Computed values

According to r2SCAN+rVV10, a B atom (in BCl2; bonded to 2 Cl, and to N and Ti of the surface) of the adsorbed product of the step BCl3 → BCl2* + Cl* on clean TiN(100) (adsorbed at a surface density of 0.86 × 10¹⁴ per cm²) (remark: the product may have lower forms) has a shortest bond length B-Cl of 1.89 Å, a longest bond length B-Cl of 1.90 Å, a bond length B-N (to the surface) of 1.47 Å, a bond length B-Ti (to the surface) of 2.28 Å and a height above the adsorbate-free surface's top heavy atom of 1.4 Å.